First-principles data

B penetration into TiSi(210) (Si/Ti termination), axes b < c < a, 1.0 B atoms/nm², from its most stable site on the surface to that up to 2.15 Å deep
functional: r2SCAN+rVV10 on rescaled rev-vdW-DF2 geometries
remark: not checked against measurements; the saddle leads to a state with a displaced host atom; not the effective barrier, as the route passes a lower minimum that would trap the atom
energy of the saddle point relative to the starting site (without zero-point energy): 0.56 eV